DFT results

SrAg8In4 in I4/mmm / r²SCAN / plasma frequency: 5.40 eV / rms Fermi velocity: 8.77 ×10⁵ m/s / resistivity times mean free path: 15.9 ×10⁻¹⁶ Ω m² / lowest plasma frequency: 4.84 eV / highest plasma frequency: 6.36 eV / resistivity times mean free path along best axis: 11.8 ×10⁻¹⁶ Ω m²
LiCmSe2 in I41/amd, #141 / r2SCAN shifted to the HSE06 gap / calculated onset above band gap: 0.35 eV / onset of direct absorption at 10 per μm: 3.05 eV / direct absorption at 589 nm: 0.00 per μm / efficiency of an ideal solar cell 0.5 μm thick by direct absorption: 6.5 %
Fe5K17O16 in Cm, #8 / r2SCAN+U / elastic constant (C44): 19.8 GPa / elastic constant (C55): 24.5 GPa / elastic constant (C66): 20.1 GPa / elastic constant (C15): 3.9 GPa / elastic constant (C25): -2.2 GPa / elastic constant (C35): -2.6 GPa
margarite (CaAl4Si2O12H2) / r²SCAN / energy of formation: -2.96 eV/atom; vs experiment: formation enthalpy -6239.6 kJ/mol (margarite, 298.15 K)
Fe6O7F5 in C2, #5 / r²SCAN / Curie Weiss temperature: -1140 K
Pd12La in I4/mmm, #139 / r²SCAN / reflectance (450 nm): 55 % / reflectance (550 nm): 59 % / reflectance (633 nm): 60 % / reflectance (650 nm): 61 %
Ni7Mg2Ca3 in R-3m, #166 / r²SCAN / permittivity at 633 nm (ε1): -6.8 / permittivity at 633 nm (ε2): 16
InRh5Sc2B2 in P4/mbm, #127 / r²SCAN / mean Bader charge (Sc): 1.66 e / mean Bader charge (Rh): -0.72 e / mean Bader charge (In): 0.46 e / mean Bader charge (B): -0.10 e